Calculated properties

* 4H-silicon carbide (space group #186), Mo_{i}, 4H polytype, charge +2, spin 1, about Cs symmetry, nucleus: Mo with 6 C at 2.13 to 2.30 Å and 6 Si at 2.20 to 2.57 Å, part of the defect and with the most spin: DD-PBE0 on HSE06 geometries (remark: not checked against measurements; the ground state is unsure) ⁹⁵Mo quadrupolar coupling constant CQ -3.44 MHz
* gallium(III) nitride, Mo_{i}, charge +3, spin 3/2, about Cs symmetry, nucleus: Mo with 6 N at 2.04 to 2.45 Å and 5 Ga at 2.44 to 2.69 Å, part of the defect and with the most spin: r2SCAN on HSE06 geometries (remark: not checked against measurements) ⁹⁵Mo quadrupolar coupling constant CQ 0.95 MHz